First-principles data

Q: What does the study of a defect in HSE06 (on r²SCAN's structures) give for interstitial H in Cu3PS4 in Pmn21?
A: The donor level below the CBM (HSE06) is 1.41 eV, the acceptor transition level of the defect above the valence band maximum (HSE06) is 0.83 eV and the HSE06-calculated depth ΔE of the deepest defect level from the closer of E_c and E_v is 0.83 eV.

Task: estimate the HSE06 result for Li_Mg in Mg2PoSe in I-42d, No. 122.
Answer: donor level below the CBM (HSE06) 2.33 eV

Q: What does the study of a defect in HSE06 (on r²SCAN's structures) give for H_i in O3Rb2Sn2 in Cmcm, No. 63?
A: The donor level below the CBM (HSE06) is 0.99 eV, the acceptor transition level of the defect above the valence band maximum (HSE06) is 1.27 eV and the HSE06-calculated depth ΔE of the deepest defect level from the closer of E_c and E_v is 0.99 eV.

Q: What does the study of a defect in HSE06 (on r²SCAN's structures) give for V_P in AlMg3P3 in P21/c, No. 14?
A: The donor level below the CBM (HSE06) is 0.72 eV, the acceptor transition level of the defect above the valence band maximum (HSE06) is 2.45 eV and the ΔE between deepest V_anion level and nearest band edge (HSE06) is 0.77 eV.